Crystal	Space group	Functional	Result
TaNiCuAl	#216	r2SCAN meta-GGA	shortest Ni–Al bond length 2.59 Å; shortest Ta–Cu bond length 2.59 Å
SmPtGe	#62	r2SCAN meta-GGA	shortest Pt–Ge bond length 2.56 Å; shortest Sm–Pt bond length 3.05 Å
Fe3CoP2	#26	r2SCAN meta-GGA	shortest Fe–P bond length 2.11 Å; shortest Co–P bond length 2.30 Å
SrSn2	#164	r2SCAN meta-GGA	nearest-neighbour Sn–Sn distance 2.92 Å; shortest Sr–Sn bond length 3.39 Å
Tl6RuF12	#2	r2SCAN meta-GGA	shortest Ru–F bond length 1.86 Å; shortest Tl–F bond length 2.11 Å
CsOsCl6	#166	r2SCAN+rVV10	shortest Os–Cl bond length 2.31 Å; shortest Cs–Cl bond length 3.54 Å
Nb2RuPdSn2	#122	r2SCAN meta-GGA	shortest Nb–Ru bond length 2.64 Å; shortest Pd–Sn bond length 2.68 Å
Zr6MnP2	P-62m	r2SCAN meta-GGA	shortest Zr–Mn bond length 2.62 Å; shortest Zr–P bond length 2.78 Å
CuCoSiS4	Imma	r2SCAN meta-GGA	shortest Cu–S bond length 2.23 Å; shortest Co–S bond length 2.27 Å; shortest Si–S bond length 2.28 Å
Ba3Mg2In9	#71	r2SCAN meta-GGA	nearest-neighbour In–In distance 2.98 Å; shortest Mg–In bond length 3.03 Å; shortest Ba–In bond length 3.56 Å
Li2TlAlTe4	#82	r2SCAN+rVV10	shortest Al–Te bond length 2.62 Å; shortest Li–Te bond length 2.73 Å; shortest Tl–Te bond length 2.87 Å
K2Np3O8(TeO3)2	#2	r2SCAN+U	shortest Np–O bond length 1.78 Å; shortest Te–O bond length 1.87 Å; shortest K–O bond length 2.76 Å
AuInSe2	#113	r2SCAN+rVV10	shortest Au–Se bond length 2.42 Å; shortest In–Se bond length 2.65 Å
ScCr6GaGe5	#6	r2SCAN meta-GGA	nearest-neighbour Cr–Cr distance 2.48 Å; shortest Cr–Ge bond length 2.54 Å; shortest Cr–Ga bond length 2.59 Å; nearest-neighbour Ge–Ge distance 2.63 Å; shortest Sc–Ge bond length 2.85 Å
Y3Al3Si2	Cmcm	r2SCAN meta-GGA	shortest Al–Si bond length 2.43 Å; shortest Y–Si bond length 2.97 Å
Rb4TlLa3S8	#166	r2SCAN+rVV10	shortest Tl–S bond length 2.83 Å; shortest La–S bond length 2.89 Å; shortest Rb–S bond length 3.32 Å